Calculated properties

In₂Ga₄PAs₅ (space group Cm), neutral As-site vacancy (VAs) (site 5 of 5), vs. pure elements, 36 atoms/cell by PBEsol → ΔEf 2.60 eV
MnFe9CoPt (space group P4mm), neutral Fe vacancy (site 3 of 6), 24-atom cell, from the pure elements by r2SCAN → ΔEf 2.10 eV
HfZrTa₂Ge₂ (space group I4mm), neutral Zr on the Ta site (ZrTa), vs. pure elements, 30 atoms/cell by PBEsol → ΔEf 0.07 eV
Li₄Ca₃Si₂N₆ (space group C2/m), neutral Si on the Li site (SiLi), vs. pure elements, 30 atoms/cell by MACE-MPA-0 (machine-learned potential) → ΔEf 2.83 eV
potassium magnesium trichloride (space group P4/mbm), neutral Cl-site vacancy (VCl) (2-fold site), vs. pure elements, 40 atoms/cell by r2SCAN+rVV10 → ΔEf 4.98 eV
Cd₂HgSeTe₂ (space group C2), neutral Se-site vacancy (VSe), vs. pure elements, 24 atoms/cell by LDA (remark: doubtful: it includes the strain energy of another functional's geometry) → ΔEf 1.93 eV
WTi₂C₂Si (space group P3m1), neutral interstitial H (Hᵢ), vs. pure elements, 48 atoms/cell by PBEsol → ΔEf 0.52 eV
In2Al4N5As (space group P3m1), neutral In vacancy (site 1 of 2), 48-atom cell, from the pure elements by PBEsol (remark: doubtful) → ΔEf 3.39 eV
ordered Ge₂.₅Si₂.₅C (space group P1), neutral Ge-site vacancy (VGe) (site 4 of 5), vs. pure elements, 24 atoms/cell by r2SCAN+SOC (remark: doubtful: it includes the strain energy of another functional's geometry) → ΔEf 1.45 eV
Zr₃PtNi₂Zn₃ (space group P31m), neutral Ni-site vacancy (VNi), vs. pure elements, 27 atoms/cell by r2SCAN+rVV10 → ΔEf 1.91 eV
Sc₅In₂AlN₈ (space group C222), neutral Sc-site vacancy (VSc) (site 1 of 4), vs. pure elements, 48 atoms/cell by PET-OMat-S (machine-learned potential) → ΔEf 7.91 eV
Ti5Ge3 (space group Fmmm), neutral H interstitial, 32-atom cell, Ti-rich by vdW-DF-C09 (remark: doubtful: it includes the strain energy of another functional's geometry) → ΔEf -1.25 eV
PdAg (space group P-6m2), neutral Ag-on-Pd antisite, 36-atom cell, Pd-rich by r2SCAN → ΔEf 0.14 eV
ordered Mg₀.₈₇₅Zn₀.₁₂₅ (space group P-6m2), neutral Zn on the Mg site (ZnMg) (site 1 of 3), 48-atom host supercell, Zn-rich regime by HSE06 (remark: doubtful: it includes the strain energy of another functional's geometry) → ΔEf -0.01 eV
ordered CdSe₀.₃₇₅Te₀.₆₂₅ (space group Cm), neutral Cd-site vacancy (VCd) (site 4 of 5), vs. pure elements, 32 atoms/cell by r2SCAN → ΔEf 3.09 eV
VB₂F₈ (space group C2/m), neutral F-site vacancy (v_{F}) (site 1 of 3), vs. pure elements, 33 atoms/cell by r2SCAN+rVV10 (remark: doubtful: it includes the strain energy of another functional's geometry) → ΔEf 6.41 eV
Zr2CS MAX phase (space group P63/mmc), neutral S vacancy, 32-atom cell, from the pure elements by r2SCAN → ΔEf 4.52 eV
calcium zirconium hexafluoride (space group Cmme), neutral Ca-site vacancy (VCa), vs. pure elements, 32 atoms/cell by PBEsol → ΔEf 14.04 eV
ordered Ge₀.₇₅Si₀.₂₅ (space group Pmc2₁), neutral Ge-site vacancy (VGe) (site 2 of 3), 32-atom host supercell, Ge-rich regime by MS1 (remark: doubtful: it includes the strain energy of another functional's geometry) → ΔEf 3.17 eV
aluminium thiophosphate (space group C2/m), neutral S-site vacancy (VS) (3-fold site), vs. pure elements, 48 atoms/cell by HSE06+D3(BJ) (remark: doubtful: it includes the strain energy of another functional's geometry) → ΔEf 1.80 eV
ScAu4Zn3 (space group P4/mmm), neutral Zn vacancy (site 2 of 3), 32-atom cell, from the pure elements by HSE06 (remark: doubtful: it includes the strain energy of another functional's geometry) → ΔEf 1.12 eV
UPb2TeO8 (space group P21/c), neutral Te-on-Pb antisite, 24-atom cell, from the pure elements by HSE06 (remark: doubtful: it includes the strain energy of another functional's geometry) → ΔEf 2.63 eV
SrGe₂I₆, neutral Ge on the I site (GeI) (next to 1 Ge and 2 Sr) in a sheet, vs. pure elements, 27 atoms/cell by PET-OMat-S (machine-learned potential) → ΔEf 4.06 eV
CrAg₃S₄ (space group I-42m), neutral Ag-site vacancy (VAg) (site 1 of 2), vs. pure elements, 32 atoms/cell by r2SCAN → ΔEf 0.87 eV
Ti₂MnTe₆, neutral Ti-site vacancy (VTi) in a sheet, vs. pure elements, 27 atoms/cell by PET-OMat-S (machine-learned potential) → ΔEf 3.33 eV
RbAuF₆ (space group R-3), neutral F-site vacancy (VF), vs. pure elements, 24 atoms/cell by r2SCAN (remark: doubtful: two programs disagree under PBEsol) → ΔEf 1.95 eV
Pd3InAs (space group P1), neutral In vacancy (site 1 of 2), 30-atom cell, from the pure elements by r2SCAN → ΔEf 1.88 eV
manganese(II) fluorosulfate (space group P-3), neutral O-site vacancy (VO), vs. pure elements, 33 atoms/cell by rVV10 → ΔEf 2.25 eV
Ba₂HgAsBi (space group Cc), neutral interstitial H (Hᵢ), vs. pure elements, 30 atoms/cell by LDA (remark: doubtful: it includes the strain energy of another functional's geometry) → ΔEf 0.27 eV
indium titanate (space group Cmcm), neutral native O interstitial (Oᵢ), vs. pure elements, 48 atoms/cell by LDA (remark: doubtful: it includes the strain energy of another functional's geometry) → ΔEf 0.40 eV
ordered GaAs₀.₂₅Sb₀.₇₅ (space group P-4m2), neutral Sb on the Ga site (SbGa) (next to 2 As and 2 Sb), vs. pure elements, 32 atoms/cell by r2SCAN → ΔEf 2.08 eV
MgAuP (space group P3m1), neutral P-site vacancy (VP) (7-fold site), vs. pure elements, 24 atoms/cell by r2SCAN → ΔEf 2.04 eV